DFT results

Crystal & Symmetry & System & Functional & Mean P–Ge distance over 3 neighbors of the defect P atom in a 64-site cell with one k-point [Å] & Al–P bond length at the defect (64-site supercell, single k-point) [Å] \\
\hline
diamond-cubic germanium & Fd-3m, No. 227 & substitutional Al atom next to a substitutional P atom, at the experimental lattice parameters, charge state 0, C_3v symmetry & DFT-PBEsol & 2.406 & 2.412 \\